amorphous In-Ga-Zn oxide (In:Ga:Zn = 1:3:6), metal atom (of those within 4 Å) whose 1s level changes most at interstitial H (charge +1) / HSE06 on r2SCAN geometries (remark: such values missed their lab check; a learned potential made the glass; some sites aren't minima in HSE06; some sites include a lasting rearrangement of the glass) / mean ⁶⁷Zn abs(C_Q), 3 sites bonded to 5 O: 15.9 MHz